First-principles data

Crystal, Space group, System, Method, Remark, Result
SnSeO4, Pnma, -, r2SCAN+rVV10, -, hole effective mass (harmonic mean over directions) 1.357 m₀
InGaAsBi, Pmm2, -, RPBE, -, B0 37 GPa
Ge5SnN8, I-4, -, PET-OMat-S (machine-learned potential), -, formation energy from the elements 0.0 eV atom⁻¹
BaCa2Sb2, P-3m1, -, LDA, -, hole effective mass (harmonic mean over directions) 0.495 m₀; polycrystalline shear modulus in the Voigt-Reuss-Hill approximation 18.41 GPa; modulus of elasticity (Hill average) 46.95 GPa; elastic stiffness constant C11 59.78 GPa; elastic stiffness constant C12 27.90 GPa
K4FeNi3F12, Cmmm, -, PBE+U, -, unit-cell parameter a 8.218 Å; b 16.29 Å; unit cell dimension c 4.112 Å
CsKAgInCl6, P42/mmc, -, HSE06@PBE, -, calculated band gap 2.2 eV
TiSiN2O, Cc, at 8 GPa, vdW-DF-C09, doubtful, hole effective mass (harmonic mean over directions) 1.799 m₀
ScZnInO4, R3m, -, AM05, -, average electron effective mass 0.27 m₀